{"compound": "c-silicon", "system": "F–Sb complex (Fᵢ–Sb_Si), charge 0, atom: Sb with 4 Si at 2.56 to 2.71 Å, part of the defect", "method": "PBEsol ΔSCF on r2SCAN geometries", "remark": "such values missed their lab check, which had only other elements; one k-point can split like atoms by about 0.3 eV", "core-level Sb 3d binding-energy shift (relative to Sb on Si's site at charge +1) [eV]": -0.63}